Simulation summary

We ran r2SCAN+rVV10 on the reaction Hf(NO3)4 → HfN4O12* (with its ring open) at a full inhibitor layer of acetylacetone (enol) (bound by Hacac → C5H7O2* + ½ H2; 2.7 per nm²) on bare Cu(111) (1.48 nm² cell) (remark: the inhibitors move aside, over an unknown barrier) and found that its reacting N–O bond distance at the saddle point is 1.69 angstrom, its reacting N–Cu bond distance at the saddle point is 1.98 angstrom and its reacting O–Cu bond distance at the saddle point is 2.14 angstrom.